r2SCAN+rVV10 run on F-adsorbed AlN(10-10) (θ = 6.5 F/nm², initially adsorbate-free surface), reaction HF(g) → F(surface) + 1/2 H2(g), surface unit cell of 0.93 nm² (remark: not checked against measurements; a rebuilt layer, which a real surface needn't reach) finished: mean energy of reaction for building up this coverage from zero = -1.60 eV